Calculated properties

We ran GGA-PBEsol on rhombohedral Li$_2$O$_6$WZr (R3, #146) (-1% biaxial strain in the (0001) plane) and found that its lattice parameter along the a axis is 5.114 Å, its c-axis lattice parameter is 13.96 Å, its theoretical density is 6.064 g/cm3, its ⟨d$_{NN}$⟩ is 1.938 Å, its minimum first-shell coordination distance d$_{min}$ of O is 1.863 Å and its distance from O to its farthest first-shell neighbor is 2.295 Å.
When orthorhombic MoSi$_6$W$_2$ (C222, #21) (+2.4% biaxial strain in the (100) plane) is calculated with GGA-PBEsol (remark: without LO-TO splitting), the highest optical phonon frequency at Γ is 402 cm^-1.
When monoclinic Al$_3$GaO$_8$Zn$_2$ (Cm, #8) (+3% uniaxial strain along [010]) is calculated with MACE-MPA-0 (machine-learned potential), the V/N is 10 A^3/atom.
We ran PBE+D3(BJ) on trigonal As$_3$SSe$_2$ (P-3m1, #164) (at 5 GPa) and found that its computed E$_{gap}$ is 0.0 eV.
We ran GGA-PBE on orthorhombic AsCuH$_2$O$_4$ (Pna2$_1$, #33) (remark: doubtful) and found that its cell length b is 8.188 Å.
When InAl4N5 (R-3m) is calculated with AM05, the V/N is 9 A^3/atom.
We ran GGA-PBE on cubic Co$_7$Ge$_6$Zr$_4$ (Im-3m, #229) (+1% uniaxial strain along [001], other dimensions held) and found that its ⟨d$_{NN}$⟩ is 2.523 Å, its minimum first-shell coordination distance d$_{min}$ of Zr is 2.786 Å and its distance from Zr to its farthest first-shell neighbor is 2.852 Å.
We ran GGA-PBE on orthorhombic CCd$_3$S (Pmmm, #47) and found that its near-Fermi-level density of states (DOS, window half-width ≈ 0.2 eV) is 0.058 states/eV per atom.
We ran MACE-MPA-0+D3(BJ) (machine-learned potential) on trigonal LaN$_3$Sc$_2$ (P-3m1, #164) (remark: without LO-TO splitting) and found that its highest optical phonon frequency at Γ is 596 cm^-1.
When tetragonal HfO$_6$PbSrTi (I-4, #82) (+2% biaxial strain in the (100) plane, other dimensions held) is calculated with GGA-PBEsol (remark: doubtful), the electron band mass is 1.11 mₑ.
We ran GGA-PBEsol on hexagonal Ag$_3$Sb (P-6m2, #187) and found that its near-Fermi-level density of states (DOS, window half-width ≈ 0.2 eV) is 0.341 states/eV per atom.
We ran PET-OMAD-S (machine-learned potential) on tetragonal Fe$_2$Si$_3$ (P-4c2, #116) (+1.5% uniaxial strain along [100]) and found that its energy relative to the unstrained structure is 0.465 meV per atom and its uniaxial normal stress (compression negative) is 2.656 GPa.
When In2GaP3 (Cc) is calculated with DFT-LDA, the computed E$_{gap}$ is 0.9 eV.
When a nanosheet of Hf$_2$SSe$_2$Te (on the lattice of Pt2SSe2Te) is calculated with DFT-LDA, the near-Fermi-level density of states (DOS, window half-width ≈ 0.2 eV) is 0.137 states/eV per atom.
When zinc blende GaSb (F-43m, #216) is calculated with r²SCAN, the Voigt-Reuss-Hill Poisson ratio ν$_{VRH}$ is 0.231, the empirically estimated Vickers hardness is 5.332 GPa, the aggregate compressional wave velocity V$_P$ is 4.282 km s⁻¹, the speed of sound (shear waves, polycrystal) is 2.532 km s⁻¹ and the Debye characteristic temperature from elastic data is 272.2 K. In experiments on it, the Poisson's ratio is 0.3 (sphalerite), the microindentation hardness is 469 kgf/mm² (zinc blende, 20 g load, PMT-3 microhardness tester), the longitudinal speed of sound is 4.26 km/s (298 K), the transverse speed of sound is 2.52 km/s and the Debye temperature is 266 K (zincblende, 300 K).
We ran r2SCAN+D3(BJ) on monoclinic Mo$_2$Se$_3$Te$_5$W$_2$ (Pm, #6) (-1.5% biaxial strain in the (001) plane) and found that its distance from Mo to its farthest first-shell neighbor is 2.819 Å and its lattice strain Δd/d$_0$ of the (001) planes is 1.604 %.
When a nanosheet of Mo$_2$S$_3$Se (+1.6% uniaxial strain along a shortest lattice vector) is calculated with PW91, the conduction band minimum below the vacuum level is 4.1 eV.
We ran PET-OMAD-S (machine-learned potential) on trigonal MoN$_2$Nb (P-3m1, #164) and found that its Hill-averaged shear modulus G$_H$ is 201.0 GPa, its Hill Young's modulus E$_H$ is 501.1 GPa, its elastic stiffness coefficient c$_{11}$ is 513.0 GPa, its elastic stiffness coefficient c$_{12}$ is 210.0 GPa, its elastic stiffness coefficient c$_{13}$ is 207.6 GPa and its elastic stiffness coefficient c$_{33}$ is 719.8 GPa.
We ran PET-OMat-S (machine-learned potential) on cubic CN$_3$Zr$_4$ (Pm-3m, #221) and found that its bulk elastic modulus is 236 GPa.
When tetragonal O$_6$Pb$_2$TiZr (P4mm, #99) is calculated with GGA-PBE, the V/N is 14 A^3/atom.
We ran BLYP+U on Y2HfSiO7 (Cm) (remark: doubtful) and found that its harmonic mean of the directional hole effective masses is 4.359 mₑ.
We ran PBE+D3(BJ) on trigonal S$_5$SeSn$_3$ (P3m1, #156) (remark: doubtful) and found that its c-axis lattice parameter is 17.51 Å.
We ran PBE+D3(BJ) on monoclinic Se$_5$SnTe$_3$W$_3$ (Pm, #6) (-3% uniaxial strain along [010]) and found that its lattice parameter along the a axis is 6.290 Å, its cell length b is 3.338 Å, its c-axis lattice parameter is 12.99 Å, its theoretical density is 8.817 g/cm3, its ⟨d$_{NN}$⟩ is 2.597 Å and its minimum first-shell coordination distance d$_{min}$ of W is 2.525 Å.
We ran GGA-PBEsol on tetragonal BaMn$_2$O$_5$Y (P4/mmm, #123) (no spin) and found that its lattice parameter along the a axis is 3.798 Å, its c-axis lattice parameter is 7.176 Å, its theoretical density is 6.675 g/cm3 and its ⟨d$_{NN}$⟩ is 2.043 Å.